Simulation summary

## Li2Ba2ZrS5 [C2/m], (010) surface, 4.0 Å film
rVV10 results
calculated lowest direct band-gap energy E$_{dir}$: 2.439 eV

## Cs2HfCl4Br2 [C2/m]
WC results
calculated lowest direct band-gap energy E$_{dir}$: 3.727 eV

## cubic CaSnF$_6$ (calcium tin fluoride) [Fm$\bar{3}$m, #225], (001) slab, 8.4 Å thick film
HSE12s results
calculated lowest direct band-gap energy E$_{dir}$: 8.180 eV

## (010) orthorhombic GaAl$_2$P$_2$As surface [Imm2, #44], 3.9 Å thick film
DFT (PBEsol) results
calculated lowest direct band-gap energy E$_{dir}$: 1.924 eV

## BeZnS2 [I-42d], (110) surface, 3.6 Å film
HSE06 hybrid DFT results
calculated lowest direct band-gap energy E$_{dir}$: 4.885 eV

## orthorhombic RbMnO$_4$ (rubidium manganese oxide) [Pnma, #62], (001) slab, 11.4 Å thick film
HSE06 hybrid DFT results
calculated lowest direct band-gap energy E$_{dir}$: 3.552 eV

## hexagonal ZrSeTe [P6$_3$mc, #186], 2D form, thickness 1 layer
HSE06+D3(BJ) results
calculated lowest direct band-gap energy E$_{dir}$: 0.994 eV

## MgCd2SSe2 [Immm]
HSEsol results
calculated lowest direct band-gap energy E$_{dir}$: 1.193 eV

## Al$_2$Si$_2$O$_7$, (010)-oriented film, ~12 Å thick, indexed on the ordered crystal's axes, outermost Al replaced by Sc
HSEsol results
calculated lowest direct band-gap energy E$_{dir}$: 5.630 eV

## (100) orthorhombic Cd$_3$Mg$_2$S$_3$Se$_2$ surface [Imm2, #44], 6.2 Å thick film
HISS results
calculated lowest direct band-gap energy E$_{dir}$: 3.044 eV

## PbFCl-type PbFI
HSE06 hybrid DFT results
calculated lowest direct band-gap energy E$_{dir}$: 2.613 eV

## (010) monoclinic Sn$_2$GeSi surface [P2$_1$/m, #11], 6.4 Å slab, dangling bonds saturated with H
HSE06 hybrid DFT results
calculated lowest direct band-gap energy E$_{dir}$: 2.040 eV
excess energy per unit surface area vs. the bulk and free H$_2$ molecules: 0.314 J/m^2